{"compound": "defect complex of an oxygen vacancy and an added hydrogen atom near the a-Al2O3/a-InGaZnO4 heterointerface", "system": "0.6 Å into the a-Al2O3 from interface 1", "method": "r2SCAN", "remark": "one site in one model; a lower structure may be missing; the passivant doesn't stay bonded at the defect; its depth differs with its charge; not checked against measurements", "E_B, positive when bound, relative to interstitial H 5.2 Å deep in amorphous Al2O3, E_F = E_VBM of amorphous InGaZnO4 [eV]": 0.19, "binding energy of H relative to interstitial H at 5.2 Å into the amorphous Al2O3, positive for bound, E_F at the a-InGaZnO4 midgap [eV]": 0.19, "H binding energy relative to interstitial H 5.2 Å into a-Al2O3, positive if bound, E_F at the CBM of a-InGaZnO4 [eV]": 0.19}